{"compound": "titanium-doped tetragonal-phase HfO₂ (P42/nmc), doping level 6.25% of cation sites", "system": "clamped to the polar phase's (111) plane at +1% biaxial strain, in its own lowest orientation, one quasi-random Hf30Ti2O64 cell", "method": "r²SCAN", "remark": "the same calculation in r2SCAN+rVV10 missed its lab check; the tetragonal cell is distorted, and is tetragonal only on average", "mean static permittivity (at fixed strain)": 56.2, "static permittivity normal to the film (at fixed strain, with its fourfold axis at about 55° to the film's normal)": 65.6, "lowest principal static permittivity (at fixed strain)": 18.5, "middle principal static permittivity (at fixed strain)": 48.5, "highest principal static permittivity (at fixed strain)": 101.6}
{"compound": "tetragonal HfO₂ (P42/nmc) whose cation sites are 6.25% La and 6.25% Sc and whose O sites are 3.12% vacant for charge compensation", "system": "stress-free, one quasi-random Hf28La2Sc2O62 cell", "method": "GGA-PBEsol", "remark": "the same calculation in r2SCAN+rVV10 missed its lab check; the tetragonal cell is distorted, and is tetragonal only on average", "mean static permittivity (at fixed strain)": 33.7, "lowest principal static permittivity (at fixed strain)": 25.3, "middle principal static permittivity (at fixed strain)": 31.5, "highest principal static permittivity (at fixed strain)": 44.2}
{"compound": "HfO₂ (polar orthorhombic Pca2₁) doped with Ca on 3.12% of the cation sublattice and charge-balanced by vacancies on 1.56% of O sites", "system": "(111) film at -2% biaxial strain, one quasi-random Hf31CaO63 cell", "method": "LDA", "remark": "not checked against measurements", "mean static permittivity (at fixed strain)": 20.3, "static permittivity normal to the film (at fixed strain)": 21.8, "mean optical permittivity": 5.11, "static permittivity along the long axis a (at fixed strain)": 18.1, "static permittivity along b (at fixed strain)": 21.6, "static permittivity along the polar axis c (at fixed strain)": 21.3}
{"compound": "tetragonal (P42/nmc) ZrO2 with Ta on 12.5% of the cation sites and N on 6.25% of the anion sites", "system": "stress-free, one quasi-random Zr28Ta4O60N4 cell", "method": "HSE", "remark": "the same calculation in r2SCAN+rVV10 missed its lab check", "mean static permittivity (at fixed strain)": 50.7, "lowest principal static permittivity (at fixed strain)": 19.3, "middle principal static permittivity (at fixed strain)": 61.1, "highest principal static permittivity (at fixed strain)": 71.8}
{"compound": "O-deficient, Mn-doped monoclinic Hf₀.₅Zr₀.₅O₂ (P21/c), 9.38% of cation sites holding Mn and 4.69% of O sites empty for charge neutrality", "system": "stress-free, one quasi-random Zr15Hf14Mn3O61 cell", "method": "GGA-PBEsol", "mean static permittivity (at fixed strain)": 19.0, "lowest principal static permittivity (at fixed strain)": 16.7, "middle principal static permittivity (at fixed strain)": 19.9, "highest principal static permittivity (at fixed strain)": 20.4}
{"compound": "rutile TiO2 with 2 Al for Ti and 1 O vacancy in 16 formula units", "system": "lowest arrangement found, (101) film clamped to the lattice of SnO2, space group P1, the ideal rutile cell's axes, single domain at 0 K and fixed strain", "method": "GGA-PBEsol", "remark": "the same calculation in r2SCAN+rVV10 missed its lab check; the rutile cell can't hold a distortion that may lower it; for one orientation of the dopants; the cell is polar, so this may be a frozen ferroelectric's response; undoped rutile TiO2 comes out much too soft", "mean static permittivity": 68.6, "static permittivity normal to the film": 81.6, "static permittivity along a": 69.5, "static permittivity along b": 56.6, "static permittivity along c": 79.8}
{"compound": "Mg-doped tetragonal (P42/nmc) Hf₀.₅Zr₀.₅O₂ with Mg on 6.25% of cation sites and compensating vacancies on 3.12% of O sites", "system": "clamped to the polar phase's (001) plane at -2% biaxial strain, in its own lowest orientation, one quasi-random Hf15Zr15Mg2O62 cell", "method": "r²SCAN", "remark": "the same calculation in r2SCAN+rVV10 missed its lab check; the tetragonal cell is distorted, and is tetragonal only on average", "mean static permittivity (at fixed strain)": 33.2, "static permittivity normal to the film (at fixed strain, with its fourfold axis along the film's normal)": 20.2, "lowest principal static permittivity (at fixed strain)": 20.1, "middle principal static permittivity (at fixed strain)": 34.5, "highest principal static permittivity (at fixed strain)": 44.9}
{"compound": "Y,F-codoped monoclinic Hf₀.₅Zr₀.₅O₂ (P21/c) with Y on 6.25% of cation sites and F on 3.12% of anion sites", "system": "stress-free, one quasi-random Hf15Zr15Y2O62F2 cell", "method": "r2SCAN+rVV10", "mean static permittivity (at fixed strain)": 18.1, "lowest principal static permittivity (at fixed strain)": 15.2, "middle principal static permittivity (at fixed strain)": 18.8, "highest principal static permittivity (at fixed strain)": 20.3}
{"compound": "t-ZrO₂ (space group P42/nmc) with 12.5% Nb on the cation sublattice and 3.12% compensating cation vacancies per cation site", "system": "stress-free, one quasi-random Zr27Nb4O64 cell", "method": "LDA", "remark": "the same calculation in r2SCAN+rVV10 missed its lab check", "mean static permittivity (at fixed strain)": 46.3, "lowest principal static permittivity (at fixed strain)": 21.9, "middle principal static permittivity (at fixed strain)": 50.5, "highest principal static permittivity (at fixed strain)": 66.5}
{"compound": "a (100) superlattice of rutile TiO2 and SnO2", "system": "1 and 3 cation planes in turn, stress-free, space group P2, the ideal rutile cell's axes, single domain at 0 K and fixed strain", "method": "LDA", "remark": "the same calculation in r2SCAN+rVV10 missed its lab check; undoped rutile TiO2 comes out much too soft", "mean static permittivity": 18.0, "static permittivity normal to the layers": 15.6, "static permittivity along a": 15.6, "static permittivity along b": 17.4, "static permittivity along c": 21.0}
{"compound": "O-deficient, Sr-doped monoclinic ZrO₂ (P21/c), 3.12% of cation sites holding Sr and 1.56% of O sites empty for charge neutrality", "system": "clamped to the polar phase's (111) plane at +1% biaxial strain, in its own lowest orientation, one quasi-random Zr31SrO63 cell", "method": "r²SCAN", "remark": "not checked against measurements", "mean static permittivity (at fixed strain)": 21.8, "static permittivity normal to the film (at fixed strain, with its long axis at about 55° to the film's normal, its twofold axis at about 55° to the film's normal and the normal within its obtuse angle)": 23.5, "mean optical permittivity": 4.96, "lowest principal static permittivity (at fixed strain)": 19.2, "middle principal static permittivity (at fixed strain)": 22.4, "highest principal static permittivity (at fixed strain)": 23.8}
{"compound": "rutile TiO2 with 1 Mg for Ti and 1 O vacancy in 12 formula units", "system": "lowest arrangement found, stress-free, space group Pm, the ideal rutile cell's axes a ≤ b, single domain at 0 K and fixed strain", "method": "GGA-PBEsol", "remark": "the same calculation in r2SCAN+rVV10 missed its lab check; a very soft mode makes the permittivity uncertain along one axis; the cell is polar, so this may be a frozen ferroelectric's response; undoped rutile TiO2 comes out much too soft", "mean static permittivity": 183, "static permittivity along a": 118, "static permittivity along b": 118, "static permittivity along c": 313}
{"compound": "O-deficient, Mg-doped monoclinic HfO₂ (P21/c), 3.12% of cation sites holding Mg and 1.56% of O sites empty for charge neutrality", "system": "clamped to the polar phase's (001) plane at -1% biaxial strain, in its own lowest orientation, one quasi-random Hf31MgO63 cell", "method": "LDA", "remark": "not checked against measurements", "mean static permittivity (at fixed strain)": 16.7, "static permittivity normal to the film (at fixed strain, with its long axis along the film's normal and its twofold axis in the film's plane)": 14.2, "mean optical permittivity": 4.94, "lowest principal static permittivity (at fixed strain)": 13.9, "middle principal static permittivity (at fixed strain)": 17.6, "highest principal static permittivity (at fixed strain)": 18.5}
{"compound": "TiO₂ in the rutile structure with Pb on 2 of the Ti sites and vacancies on 2 of the O sites in 8 formula units", "system": "lowest arrangement found, stress-free, space group Cm, the ideal rutile cell's axes a ≤ b, single domain at 0 K and fixed strain", "method": "r2SCAN+rVV10 with PBEsol's Born charges and ε∞", "remark": "this method missed its lab check; the rutile cell is probably only metastable; the rutile cell is partly reconstructed; the cell is polar, so this may be a frozen ferroelectric's response; undoped rutile TiO2 comes out much too soft", "mean static permittivity": 53.2, "static permittivity along a": 60.6, "static permittivity along b": 60.6, "static permittivity along c": 38.5}
{"compound": "periodic (100) heterostructure of rutile-structured TiO₂ and SiO₂", "system": "7 and 1 cation planes in turn, stress-free, space group P2/m, the ideal rutile cell's axes, single domain at 0 K and fixed strain", "method": "LDA", "remark": "the same calculation in r2SCAN+rVV10 missed its lab check; undoped rutile TiO2 comes out much too soft", "mean static permittivity": 111, "static permittivity normal to the layers": 68.6, "static permittivity along a": 68.7, "static permittivity along b": 79.2, "static permittivity along c": 186}
{"compound": "HfO₂ (polar orthorhombic Pca2₁) doped with Y on 6.25% of the cation sublattice and charge-balanced by vacancies on 1.56% of O sites", "system": "(001) film at +1% biaxial strain, one quasi-random Hf30Y2O63 cell", "method": "r²SCAN", "remark": "not checked against measurements", "mean static permittivity (at fixed strain)": 22.8, "static permittivity normal to the film (at fixed strain)": 23.7, "mean optical permittivity": 4.63, "static permittivity along the long axis a (at fixed strain)": 19.8, "static permittivity along b (at fixed strain)": 24.9, "static permittivity along the polar axis c (at fixed strain)": 23.7}
{"compound": "Y-doped tetragonal (P42/nmc) Hf₀.₅Zr₀.₅O₂ with Y on 6.25% of cation sites and compensating vacancies on 1.56% of O sites", "system": "clamped to the polar phase's (001) plane at +3% biaxial strain, in its own lowest orientation, one quasi-random Hf15Zr15Y2O63 cell", "method": "r²SCAN", "remark": "the same calculation in r2SCAN+rVV10 missed its lab check; the tetragonal cell is distorted, and is tetragonal only on average", "mean static permittivity (at fixed strain)": 30.9, "static permittivity normal to the film (at fixed strain, with its fourfold axis in the film's plane)": 32.4, "lowest principal static permittivity (at fixed strain)": 17.6, "middle principal static permittivity (at fixed strain)": 30.2, "highest principal static permittivity (at fixed strain)": 44.9}
{"compound": "rutile-type TiO₂ with 2 substitutional Dy on the Ti sublattice and 1 vacancy on the O sublattice per 8-formula-unit cell", "system": "lowest arrangement found, stress-free, space group Imm2, the ideal rutile cell's axes a ≤ b, single domain at 0 K and fixed strain", "method": "LDA", "remark": "the same calculation in r2SCAN+rVV10 missed its lab check; undoped rutile TiO2 comes out much too soft", "mean static permittivity": 33.5, "static permittivity along a": 30.0, "static permittivity along b": 30.0, "static permittivity along c": 40.5}
{"compound": "tetragonal (P42/nmc) ZrO₂:La,F with La at a cation-site fraction of 6.25% and F at an anion-site fraction of 3.12%", "system": "stress-free, one quasi-random Zr30La2O62F2 cell", "method": "r²SCAN", "remark": "the same calculation in r2SCAN+rVV10 missed its lab check", "mean static permittivity (at fixed strain)": 56.9, "lowest principal static permittivity (at fixed strain)": 19.9, "middle principal static permittivity (at fixed strain)": 70.1, "highest principal static permittivity (at fixed strain)": 80.5}
{"compound": "Zr-substituted rutile TiO₂ (1 Zr_Ti per 8-f.u. cell)", "system": "(001) film at +2% biaxial strain, space group P1, the ideal rutile cell's axes a ≤ b, single domain at 0 K and fixed strain", "method": "GGA-PBEsol", "remark": "the same calculation in r2SCAN+rVV10 missed its lab check; functionals disagree on how polar it is; the cell is polar, so this may be a frozen ferroelectric's response; undoped rutile TiO2 comes out much too soft", "mean static permittivity": 177, "static permittivity normal to the film": 207, "static permittivity along a": 133, "static permittivity along b": 191, "static permittivity along c": 207}
{"compound": "Pca2_1 ZrO₂:(Al,Ga) with 3.12% Al and 3.12% Ga on the cation sublattice and 1.56% charge-compensating V_O on the O sublattice", "system": "stress-free, one quasi-random Zr30AlGaO63 cell", "method": "r2SCAN+rVV10", "mean static permittivity (at fixed strain)": 28.6, "static permittivity along the long axis a (at fixed strain)": 21.2, "static permittivity along b (at fixed strain)": 28.0, "static permittivity along the polar axis c (at fixed strain)": 36.7}
{"compound": "HfO₂ (polar orthorhombic Pca2₁) doped with La on 6.25% of the cation sublattice and charge-balanced by vacancies on 1.56% of O sites", "system": "stress-free, one quasi-random Hf30La2O63 cell", "method": "LDA", "mean static permittivity (at fixed strain)": 22.0, "static permittivity along the long axis a (at fixed strain)": 19.8, "static permittivity along b (at fixed strain)": 23.6, "static permittivity along the polar axis c (at fixed strain)": 22.6}
{"compound": "O-deficient, In-doped monoclinic ZrO₂ (P21/c), 6.25% of cation sites holding In and 1.56% of O sites empty for charge neutrality", "system": "clamped to the polar phase's (001) plane at 0% biaxial strain, in its own lowest orientation, one quasi-random Zr30In2O63 cell", "method": "LDA", "remark": "not checked against measurements", "mean static permittivity (at fixed strain)": 19.1, "static permittivity normal to the film (at fixed strain, with its long axis along the film's normal and its twofold axis in the film's plane)": 16.0, "mean optical permittivity": 5.26, "lowest principal static permittivity (at fixed strain)": 15.7, "middle principal static permittivity (at fixed strain)": 20.3, "highest principal static permittivity (at fixed strain)": 21.3}
{"compound": "CaTiO₃ perovskite (2 La_Ca + 1 Ca vacancy per 8 f.u.)", "system": "lowest arrangement found, stress-free, space group Pmm2, pseudocubic axes a ≤ b ≤ c, single domain at 0 K and fixed strain", "method": "r2SCAN+rVV10 with PBEsol's Born charges and ε∞", "remark": "this method missed its lab check; the perovskite cell's tilts and polarity may come from its cation order; the cell is polar, so this may be a frozen ferroelectric's response; r2SCAN+rVV10 overestimates undoped CaTiO3's permittivity", "mean static permittivity": 106, "static permittivity along a": 158, "static permittivity along b": 109, "static permittivity along c": 50.1}
{"compound": "P42/nmc-phase HfO₂ with 25% Zr on the cation sublattice, dopants filling neighbouring cation planes one by one, the planes normal to the b axis of the polar phase", "system": "stress-free, Hf24Zr8O64 cell", "method": "r²SCAN", "remark": "the same calculation in r2SCAN+rVV10 missed its lab check; functionals disagree widely", "mean static permittivity (at fixed strain)": 95.3, "lowest principal static permittivity (at fixed strain)": 17.2, "middle principal static permittivity (at fixed strain)": 129.7, "highest principal static permittivity (at fixed strain)": 139.2}
{"compound": "Ba-doped tetragonal (P42/nmc) ZrO₂ with Ba on 6.25% of cation sites and compensating vacancies on 3.12% of O sites", "system": "stress-free, one quasi-random Zr30Ba2O62 cell", "method": "r²SCAN", "remark": "the same calculation in r2SCAN+rVV10 missed its lab check; the tetragonal cell is distorted, and is tetragonal only on average", "mean static permittivity (at fixed strain)": 38.6, "lowest principal static permittivity (at fixed strain)": 26.3, "middle principal static permittivity (at fixed strain)": 41.6, "highest principal static permittivity (at fixed strain)": 47.9}
{"compound": "perovskite SrTiO₃:La,Al (1 La_Sr + 1 Al_Ti per 4 f.u.)", "system": "lowest arrangement found, (001) film at 0% biaxial strain, space group P1, pseudocubic axes a ≤ b, single domain at 0 K and fixed strain", "method": "GGA-PBEsol", "remark": "the same calculation in r2SCAN+rVV10 missed its lab check; for one orientation of the dopants; the cell is polar, so this may be a frozen ferroelectric's response; omits the quantum motion that keeps real SrTiO3 non-polar", "mean static permittivity": 115, "static permittivity normal to the film": 66.5, "static permittivity along a": 127, "static permittivity along b": 151, "static permittivity along c": 66.5}
{"compound": "ZrO₂ (polar orthorhombic Pca2₁) doped with Sc on 6.25% of the cation sublattice and charge-balanced by vacancies on 1.56% of O sites", "system": "(001) film at -2% biaxial strain, one quasi-random Zr30Sc2O63 cell", "method": "r2SCAN+rVV10", "remark": "not checked against measurements", "mean static permittivity (at fixed strain)": 23.5, "static permittivity normal to the film (at fixed strain)": 26.9, "mean optical permittivity": 5.01, "static permittivity along the long axis a (at fixed strain)": 19.8, "static permittivity along b (at fixed strain)": 23.7, "static permittivity along the polar axis c (at fixed strain)": 26.9}
{"compound": "tetragonal (P42/nmc) ZrO2 with Ti on 12.5% of the cation sites", "system": "stress-free, one quasi-random Zr28Ti4O64 cell", "method": "r²SCAN", "remark": "the same calculation in r2SCAN+rVV10 missed its lab check; the tetragonal cell is distorted, and is tetragonal only on average", "mean static permittivity (at fixed strain)": 52.9, "lowest principal static permittivity (at fixed strain)": 19.3, "middle principal static permittivity (at fixed strain)": 68.7, "highest principal static permittivity (at fixed strain)": 70.6}
{"compound": "monoclinic (P21/c) ZrO2 with La on 12.5% of the cation sites and compensating vacancies on 3.12% of the O sites, with the dopants clustered on neighbouring sites", "system": "stress-free, Zr28La4O62 cell", "method": "HSE", "remark": "a more distorted form of the stress-free monoclinic phase is lower", "mean static permittivity (at fixed strain)": 23.0, "lowest principal static permittivity (at fixed strain)": 20.3, "middle principal static permittivity (at fixed strain)": 23.4, "highest principal static permittivity (at fixed strain)": 25.3}
{"compound": "polar orthorhombic (Pca21) Hf0.5Zr0.5O2 with Y on 6.25% of the cation sites and compensating vacancies on 1.56% of the O sites", "system": "stress-free, one quasi-random Hf15Zr15Y2O63 cell", "method": "LDA", "mean static permittivity (at fixed strain)": 22.8, "static permittivity along the long axis a (at fixed strain)": 19.9, "static permittivity along b (at fixed strain)": 24.4, "static permittivity along the polar axis c (at fixed strain)": 24.2}
{"compound": "Y:HfO₂ (polar Pca2_1, 12.5% cation substitution, adjacent cation planes ⊥ a filled in sequence, compensating vacancies on 3.12% of O sites)", "system": "stress-free, Hf28Y4O62 cell", "method": "LDA", "mean static permittivity (at fixed strain)": 22.7, "static permittivity along the long axis a (at fixed strain)": 19.4, "static permittivity along b (at fixed strain)": 23.0, "static permittivity along the polar axis c (at fixed strain)": 25.7}